{"formula": "ordered NiAl1.5In1.5", "sg": "#10", "xc": "revTPSS", "remark": "doubtful: it includes the strain energy of another functional's geometry", "formation energy referenced to the R-3m phases of NiAl3 and NiIn3 [meV/atom]": 105.3}
{"formula": "ordered NiAl0.5In2.5", "sg": "#10", "xc": "PET-OMat-S (machine-learned potential)", "remark": "doubtful: the cell and its end members may not have kept one structure", "formation energy referenced to the R-3m phases of NiAl3 and NiIn3 [meV/atom]": 98.03}